[r2SCAN] IrAl (No. 221), self-supporting film (orientation (110), thickness 1.06 nm), 5 atomic layers thick, top surface covered by an ordered hydrogen overlayer at 7.9 atoms nm⁻², T = 300 K, current ∥ [001], from atomic-sphere projections: G_ads/G_total (ballistic, adsorbed H) = 0.4 %, ballistic conductance projected onto layer 1 from the top (Al + Ir), normalized to the total = 17.3 %, ballistic conductance projected onto layer 2 from the top (Al + Ir), normalized to the total = 15.5 %, ballistic conductance projected onto layer 3 from the top (Al + Ir), normalized to the total = 14.8 %, ballistic conductance projected onto layer 4 from the top (Al + Ir), normalized to the total = 20.0 %, ballistic conductance projected onto layer 5 from the top (Al + Ir), normalized to the total = 32.1 %
[LAK on r²SCAN geometries] amorphous ternary oxide containing indium and zinc in a mole ratio of 5 to 1, 12 Zn atoms, quenched, defect-free, sample ID 2 (remark: such values missed their lab check; a learned potential made the glass): average magnitude of the ⁶⁷Zn quadrupole coupling constant C_Q over all Zn atoms = 19.4 MHz, magnitude of the ⁶⁷Zn quadrupole coupling constant C_Q averaged over the 8 atoms with 4 O nearest neighbors = 19.8 MHz, magnitude of the ⁶⁷Zn quadrupole coupling constant C_Q averaged over the 4 atoms with 5 O nearest neighbors = 18.6 MHz
[transition-state theory on r²SCAN+rVV10] amorphous WO3 with 4.1 × 10¹⁴ OH/cm² (model of W native oxide), reaction C2H3O2* + H* → AcOH at a full inhibitor layer of acetic acid (bound by AcOH + OH* → C2H3O2* + H2O; 3.4 per nm²), simulation cell cross-section 1.46 nm² (remark: this method missed its lab check on layers' densities and losses; a higher saddle may lie on the way; one patch of a glass that a learned potential made; the loss may only thin the layer): log10(r_net / s⁻¹) per site at 150 °C, competing reactions neglected = 0.6, log10(r_net / s⁻¹) per site at 250 °C, competing reactions neglected = 3.9, log10(r_net / s⁻¹) per site at 350 °C, competing reactions neglected = 6.0, log10(r_net / s⁻¹) per site at 450 °C, competing reactions neglected = 7.1
[r²SCAN+rVV10] H2O on amorphous Si3N4 bearing F and NH at 4.3 and 4.3 per nm², respectively, coverage 0.86 per nm², reacted: split into OH (on Si) and H (on N), 1 O-H bond opened (remark: not checked against measurements; one small patch, and a learned potential made the glass; the surface is metastable, as it has a lower form; other products may be lower): reactive adsorption energy relative to the gas-phase molecule (negative = exothermic) = -1.68 eV
[LAK on r²SCAN geometries] InGaZnO4 with an amorphous structure, Ga atom (bonded to 4 O; 2.81 Å from the defect) at an O vacancy holding two H (charge 0; as two H on metals; the missing O was bonded to 2 In and 1 Ga; nearest metals In at 2.0 Å, Ga at 2.0 Å, In at 2.9 Å, Ga at 3.6 Å and Ga at 3.9 Å) (remark: such values missed their lab check; a learned potential made the glass; includes a lasting rearrangement of the glass): ⁷¹Ga quadrupolar coupling constant C_Q = -8.4 MHz
[r²SCAN+rVV10] amorphous carbon-doped silicon oxide (SiCOH) with a methyl/Si molar ratio of two thirds (represented by Si27C18O45H54), one N2 molecule, at the bottleneck in one periodic cell, closest contact 2.61 Å between N of the gas and H of the glass, opening centred 2 Å from the nearest atom of the undisturbed structure (remark: not checked against measurements; the glass is a bond-switching model; the top is approximate, as no saddle converged): activation energy for permeation, from the gas phase to the top of the easiest path through the glass = 0.03 eV, migration barrier from the lowest-energy site to the highest saddle point on the most favorable path through the glass = 0.30 eV, zero-point vibrational energy correction to the permeation barrier height = 0.03 eV
[LAK ΔSCF on r²SCAN geometries] amorphous ternary oxide containing indium and zinc in a mole ratio of 1 to 2, O atom (neighbours Zn at 1.96 Å (which has 4 O), Zn at 2.04 Å (5 O), Zn at 2.06 Å (4 O), Zn at 2.09 Å (4 O), In at 2.63 Å (5 O); 3.93 Å from the defect) at an O vacancy holding one H (charge -1; as H on metal; the missing O was bonded to 4 In; nearest metals In at 1.9 Å, In at 2.2 Å, In at 2.3 Å, In at 2.7 Å and Zn at 2.9 Å) (remark: not checked against measurements; a learned potential made the glass; it may ionize in a larger cell; metals trap two of the electrons, and in HSE06 such forms are almost never as stable as charge +1; without the cell's charged background, about 0.2 eV higher per unit of positive charge): O 1s core-level binding energy shift relative to the O average in the defect-free film = 0.01 eV
[rev-vdW-DF2] amorphous SiO2 with 4.1 OH per nm², band of the O-C stretch of CH3 bonded to O (mixed with the skeletal bend at Si bonded to C and three O; Si-O stretch of O bonded to C and Si; the higher in wavenumber of 2 such; one mode per cell) at the reacting site after the step O-H* + SiPh(OMe)3 → O-SiPh(OMe)2* + MeOH, 1.5 nm² cell (remark: such values missed their lab check in r2SCAN+rVV10; one small patch, and a learned potential made the glass; the product may have lower forms): harmonic frequency = 1077 cm-1
[HSE06] an O vacancy near the interface of amorphous HfO2 on amorphous In3GaZn2O8, 2.9 Å into the amorphous In3GaZn2O8 from interface 1, total charge 0, reaction: the O vacancy + H2 → 2 H on its cations (remark: one path at one site in one model; not checked against measurements): activation energy of the reverse reaction = 1.24 eV
[ωB97M-V//ωB97X-D3(BJ)] gaseous As(SH)3, name: tris(sulfanyl)arsine: sulfur 3p content of the orbital vacated by vertical electron removal = 74 %, arsenic 4p content of the orbital vacated by vertical electron removal = 17 %, arsenic 4s content of the orbital vacated by vertical electron removal = 8 %, RMS radius of the orbital vacated by vertical ionization = 2.2 Å
[r²SCAN+rVV10] polar o-ZrO2 with 3.12% of the cations replaced by Ba and 1.56% of the O sites left vacant as compensation, (001) film with ε_xx = ε_yy = +2% in the film plane, one Zr31BaO63 SQS supercell, all polar units switched together via the tetragonal phase (remark: the tetragonal structure is no minimum here, so the path may pass by others): average relative displacement of anions and cations on polarization reversal = 0.462 Å, effective charge per anion over the polarisation reversal path = -1.89 e
[PBEsol + transition-state theory with r²SCAN vibrations] OsAl (No. 221), 0.2 atomic percent excess aluminum (remark: the same calculation in r2SCAN missed its lab check on diffusion in compounds; a lower path may exist): diffusion activation energy Q at 300 °C for net transport of entire formula units (not tracer diffusion) = 3.95 eV, common logarithm of the net-transport formula-unit diffusivity (not a tracer diffusivity) in cm²/s at 100 °C = -57.3, common logarithm of the net-transport formula-unit diffusivity (not a tracer diffusivity) in cm²/s at 300 °C = -38.7, common logarithm of the net-transport formula-unit diffusivity (not a tracer diffusivity) in cm²/s at 400 °C = -33.5
[rev-vdW-DF2//r²SCAN+rVV10] W(110) clean surface, reaction Mo(CO)6 → Mo(CO)5* + CO* (dissociative adsorption), periodic surface cell, 1.13 nm² (remark: not checked against measurements): adsorption energy of the reactant before it reacts (negative values mean binding) = -4.44 eV, energy of reaction, from isolated reactants to product = -5.12 eV
[HSE06] SiO2/Si(001), Si atom (bonded to 1 F at 1.59 Å, 1 O at 1.62 Å and 2 Si at 2.32 to 2.33 Å; bonded to the added F; 1.3 Å into the Si from the interface) at a Si dangling bond (backed by two Si and one O) with added F (charge 0; 0.7 Å into the Si from the interface) in a stack (remark: one small model of the interface): ground-state IAO charge of Si = 1.15 e
[rev-vdW-DF2] the reaction AlH(acac)* → Al(acac)* + H* on Rh(111), acac: acetylacetonate (remark: this method missed its lab check): forward barrier E_a,fwd, referenced to the adsorbed reactant = 0.07 eV
[RPBE] H at a Σ = 5 (001) twist boundary in fcc Cu, 0.64 nm² per solute atom (remark: the same calculation in r2SCAN missed its lab check): minimum segregation energy over all sites, relative to an interstitial site in bulk Cu (negative if bound) = -0.10 eV
[rev-vdW-DF2] Si(100)-(2×1), with one OH and one H on each dimer, and every OH on the same side of the row, band of the symmetric Si-O stretch of O bonded to two Si (mixed with the symmetric Si-C stretch of CH3 bonded to Si; motion of the slab's own bonds; one mode per cell) at the reacting site after the step O-H* + SiMe3(NMe2) → O-SiMe3* + HNMe2, 1.2 nm² cell (remark: not checked against measurements; the product may have lower forms): IR intensity per cell with the field normal to the surface = 0.2 km/mol
[optB88-vdW//rev-vdW-DF2] cyclo[CH(SiI3)CHCHCHCH](a) → cyclo[CH(SiI2)CHCHCHCH](a) + I(a) step on a CoSi2(111) slab with Si termination (remark: not checked against measurements): energy change of the surface reaction, each species adsorbed on its own = -0.98 eV
[LDA] B-doped wurtzite AlN with B on 25% of cation sites, confined to alternate (0001) planes, zero stress, Al36B12N48 supercell, homogeneous polarization switching via the layered hexagonal phase (remark: not checked against measurements): ferroelectric switching energy barrier = 336.4 meV per formula unit, energy difference between the reversed and initial states at fixed dopant positions = 0.0 meV per formula unit
[r2SCAN] beta-carborundum, Er-for-C substitution (remark: this charge state isn't settled): erbium Bader net charge at a total defect charge of +1 = 1.34 e
[r²SCAN-D4//ωB97X-D3(BJ)] reaction InFCl(g) + e⁻ → InF⁺(g) + Cl⁻(g) + e⁻ (remark: not checked against measurements): 0 K thermochemical threshold energy = 8.24 eV
[LAK on r²SCAN geometries] amorphous In-Ga-Zn oxide (In:Ga:Zn = 1:1:2), O atom (bonded to 2 In, 1 Ga and 1 Zn; 2.99 Å from the defect) at an O vacancy (charge 0; the missing O was bonded to 1 In, 1 Ga and 2 Zn; nearest metals Zn at 1.8 Å, Ga at 2.1 Å, In at 2.5 Å, Zn at 2.6 Å and Zn at 2.9 Å) (remark: such values missed their lab check; a learned potential made the glass): ¹⁷O quadrupolar coupling constant C_Q = -2.60 MHz
[harmonic transition-state theory on optB88-vdW//rev-vdW-DF2] the reaction Ir(EtCp)(cod)* → Ir(cyclo[CCH2CH2CHCHCH2CH2CH])(EtCp)* + H* on Ir(211), cod: 1,5-cyclooctadiene (remark: the same calculation in rev-vdW-DF2 missed its lab check on barriers): log10 k_fwd (s⁻¹) at 200 °C = 11.4, log10 k_fwd (s⁻¹) at 300 °C = 11.8, log10 k_fwd (s⁻¹) at 400 °C = 12.1, log₁₀(k_−1/s⁻¹), reverse step, per site with θ = 1 for each reacting adsorbate, T = 300 °C = -2.5, log10 of the reaction probability per incident gas molecule at 300 °C = 0.0
[r2SCAN] In-Ga-Zn oxide (amorphous, 2:1:1 metal atomic ratio), Zn atom (bonded to 3 O; 3.19 Å from the defect) at interstitial H (charge +1; as a hydroxyl; nearest metals In at 2.5 Å, Ga at 2.7 Å, In at 2.7 Å, In at 2.8 Å and In at 3.1 Å) (remark: not checked against measurements; a learned potential made the glass; without the cell's charged background, about 0.2 eV higher per unit of positive charge; with the core hole its sign may differ): Zn 1s binding energy shift in the initial-state approximation, relative to the Zn mean in the pristine film = 0.49 eV, initial-state chemical shift of the Zn 1s XPS binding energy from the same atom's defect-free value = 0.06 eV
[PBE0-D3(BJ)//ωB97X-D3(BJ)] gas-phase dissociative electron attachment e⁻ + AlH2(NMe2) → AlH(NMe2) + H⁻ (remark: not checked against measurements): 0 K thermochemical threshold energy = 2.85 eV
[r²SCAN+rVV10//rev-vdW-DF2] reaction Ni(acac)2* → Ni(acac)* + acac* on Si-terminated NiSi2(111), acac: acetylacetonate (remark: the same calculation in rev-vdW-DF2 missed its lab check; no saddle, and the path may rise further): top of the proposed energy profile, referenced to the adsorbed reactant = 0.25 eV, apparent barrier along the proposed path, referenced to the gas-phase reactant = -2.15 eV
[HSE06] HfZrO4 (Pc), Al on Zr's site next to a vacancy of O, polar orthorhombic phase, Hf and Zr in alternate (001) planes, charge +2, spin 1/2, on the O site with 2 Hf and 2 Zr at a mean 2.19 Å, about C1 symmetry, nucleus: O with 1 Al at 1.95 Å, 1 Hf at 2.34 Å and 1 Zr at 2.51 Å, with the most spin: ¹⁷O Fermi contact term = -49.0 MHz, anisotropic part b of the ¹⁷O hyperfine interaction (A∥ = a_iso + 2b) = -120 MHz, ¹⁷O quadrupolar coupling constant C_Q = -12.9 MHz, η_Q = 0.32, net spin within the atom's Voronoi cell = 0.789 electrons, s contribution to the site's PAW-sphere spin magnetisation = 0.012 electrons
[r2SCAN] amorphous In-Ga-Zn oxide (In:Ga:Zn = 2:2:1), In atom (with a share of the trapped electrons; neighbours O at 2.20, 2.21, 2.24 and 2.25 Å; nearest metal In at 2.85 Å; 3.6 Å from the defect) at interstitial H (charge -1; as a hydroxyl; nearest metals Ga at 2.4 Å, In at 2.6 Å, In at 2.6 Å, In at 2.6 Å and In at 2.9 Å) (remark: such values missed their lab check, which had only other elements; a learned potential made the glass; it may ionize in a larger cell; metals trap two of the electrons, and in HSE06 such forms are almost never as stable as charge +1): C_Q(¹¹⁵In) = -255 MHz, asymmetry parameter η of the electric field gradient tensor = 0.66
[r²SCAN+rVV10] bare Ru(0001), reaction HfCp(NMe2)3 → C11H22HfN3* + H* (by C-H scission; HfCp(NMe2)3 = (cyclopentadienyl)tris(dimethylamido)hafnium) at a full inhibitor layer of acetylacetone (enol) (bound by Hacac → C5H7O2* + ½ H2; 2.5 per nm²), less one molecule per cell,, 1.57 nm² cell: interatomic distance between the reacting carbon and hydrogen atoms at the transition state = 1.65 Å, interatomic distance between the reacting hydrogen and ruthenium atoms at the transition state = 1.77 Å, interatomic distance between the reacting carbon and ruthenium atoms at the transition state = 2.50 Å
[transition-state theory on HSE06-D3(BJ)//r²SCAN+rVV10 with a CCSD(T) cluster correction] H-terminated Ge(110) except at the reaction site, reaction H2S(g) → SH* + H* (dissociative adsorption) at two bonded surface atoms (bare Ge and bare Ge), periodic surface cell, 1.36 nm² (remark: r2SCAN+rVV10 missed its lab check on barriers): log10 of the gas-surface reaction rate in s⁻¹ per free site at a reactant gas pressure of 1 Torr and 300 °C = 2.8, log10 of the gas-surface reaction rate in s⁻¹ per free site at a reactant gas pressure of 1 Torr and 400 °C = 2.7, log10 of the gas-surface reaction rate in s⁻¹ per free site at a reactant gas pressure of 1 Torr and 500 °C = 2.6, log10 k_ads→TS (k in s⁻¹) at 300 °C = 7.9, log10 k_ads→TS (k in s⁻¹) at 400 °C = 8.6, log10 k_ads→TS (k in s⁻¹) at 500 °C = 9.1
[harmonic transition-state theory on rev-vdW-DF2] Ta(CH3)Cl2_ads → Ta(CH3)Cl_ads + Cl_ads on silicon-terminated TaSi2(10-12) (remark: this method missed its lab check on barriers): log₁₀(k_−1/s⁻¹), reverse step, per site with θ = 1 for each reacting adsorbate, T = 300 °C = 8.7
[HSE06 on r²SCAN geometries] In-Ga-Zn oxide (amorphous, 1:2:1 metal atomic ratio), Ga atom (bonded to 4 O; 3.48 Å from the defect) at an O vacancy holding two H (charge 0; as two H on metals; the missing O was bonded to 1 In, 2 Ga and 1 Zn; nearest metals Zn at 1.9 Å, Ga at 2.0 Å, In at 2.2 Å, Ga at 3.0 Å and Ga at 3.2 Å) (remark: such values missed their lab check; a learned potential made the glass; includes a lasting rearrangement of the glass): ⁷¹Ga quadrupolar coupling constant C_Q = 23.4 MHz